Compound	Symmetry	Case	Functional	Remark	Result
LaInZnTeSe2	Pm, No. 6	-	DFT-HSE06	-	CBM effective mass 0.29 m₀
CdZnS2	Pmm2, No. 25	selenium incorporated on the sulfur sublattice (next to 4 Cd), 1 in every 12 substituted	DFT-r2SCAN	-	lattice parameter a 3.972 Å; lattice parameter b 12.16 Å; c-axis lattice parameter 5.598 Å; doped-site bond distance d_avg, averaged over the 4 nearest neighbours 2.613 Å; volume change per atom 1.057 %
TiAu2	I4/mmm, No. 139	(101) surface, 12.7 Å thick	DFT-HSE06	-	electronic DOS in a window of about ±0.2 eV centered on the Fermi energy 0.340 states/eV per atom; spin polarisation near the Fermi level 14.12 %; highest spin magnetic moment among all atomic sites 1.166 Bohr magnetons
Mg3Au12In	P4/mmm, No. 123	gallium incorporated on the gold sublattice (site 4 of 5), 1 in every 24 substituted	DFT-r2SCAN	-	electronic DOS in a window of about ±0.4 eV centered on the Fermi energy 0.314 states/eV per atom
CoNiCu5	C2/c	-	EAM (force field)	-	G_H 59.52 GPa; polycrystalline Young's modulus (Hill) 154.8 GPa; highest Γ-point phonon frequency of the simulation cell 293.2 cm-1; alloy formation enthalpy from the Immm parent compounds Co2Cu5 and Ni2Cu5 0.104 meV atom⁻¹; Poisson's ratio (Voigt–Reuss–Hill average) 0.300; longitudinal sound velocity v_l (polycrystalline) 4.840 km s⁻¹
Sc3SeTeS	C2/c, No. 15	-	DFT-r2SCAN	-	electronic DOS in a window of about ±0.4 eV centered on the Fermi energy 0.549 states/eV per atom; alloy formation enthalpy from the Immm parent compounds Sc3SeS2 and Sc3SeTe2 28.48 meV atom⁻¹
CaAuInGa	C2/m, No. 12	(110) surface, 8.2 Å thick	DFT-r2SCAN	-	WF 3.04 eV
Ti5Rh3	P4/mmm, No. 123	hafnium incorporated on the titanium sublattice (site 1 of 3), 1 in every 20 substituted	DFT-HSE06	-	electronic DOS in a window of about ±0.4 eV centered on the Fermi energy 0.485 states/eV per atom
Ir2AlInO8	P-1, No. 2	-	DFT (LDA)	doubtful: it includes the strain energy of another functional's geometry	alloy formation enthalpy from the P21/c parent compounds IrInO4 and IrAlO4 31.14 meV atom⁻¹
B2 CoAl	-	hafnium incorporated on the aluminum sublattice, 6.25% Hf-doped	r²SCAN+rVV10	-	electronic DOS in a window of about ±0.4 eV centered on the Fermi energy 0.507 states/eV per atom
TaW6	I4/mmm, No. 139	(101) surface, 9.4 Å thick	DFT-r2SCAN	-	average nearest-neighbor distance ⟨d_NN⟩ 2.650 Å; slab thickness between the outermost nuclei 8.644 Å; separation of the closest pair of atoms 2.584 Å
SiO2	P212121, No. 19	gold incorporated on the silicon sublattice (site 2 of 2), 1 in every 16 substituted	DFT-r2SCAN	-	M_tot per cell 1 Bohr magnetons; highest spin magnetic moment among all atomic sites 0.271 Bohr magnetons
AuPSe4	P-1	As substituting for P, 1 in 6	HSE06+D3(BJ)	-	substitution energy E_sub 0.62 eV
InGaAlAs3	P3m1, No. 156	(11-20) surface, 6.2 Å thick	DFT-PBEsol	-	surface energy σ 0.69 J m-2
Mg3WO6	R-3, No. 148	sulfur incorporated on the oxygen sublattice (site 1 of 2), 4.17% S-doped	DD-RSH-CAM	-	calculated max. energy gap near E_F 4.938 eV; calculated occupied-unoccupied gap 4.938 eV
Cd3S2Se	Fdd2, No. 43	(010) surface, 12.5 Å thick	DFT-r2SCAN	-	surface energy σ 0.41 J m-2